LiGe₂N₃ (Cmc2₁) | AFQMC on cohesion (against r2SCAN) | auxiliary-field quantum Monte Carlo correction to the cohesive energy: 0.11 eV per atom
cubic Li₃Bi | r2SCAN | bulk modulus B: 30 GPa
NbW₄ (R-3m) | r2SCAN+rVV10 | net spin moment: 0.00 μ_B/atom
BiSc₆Se₄ (Cmcm) | r2SCAN | density: 5.52 g/cm^3 | energy relative to competing phases: 45 meV/atom | atomization energy per atom: 4.79 eV per atom | Fermi-level density of states: 0.72 per eV per atom
Li₃MnSbO₆ (C2) | r2SCAN+U | shear modulus: 55 GPa | Young's modulus (Y): 139 GPa
RbMg₄Sn₃ (P4/mmm) | r2SCAN | V/N: 28.5 Å³/atom
Hg3Te2Cl2 (I213) | derived from G0W0@HSE06 | one-shot GW bandgap correction ΔE_g on top of HSE06: 0.60 eV
CdAlSbTe (R3m), (11-20) face | r2SCAN+rVV10 | IP: 5.31 eV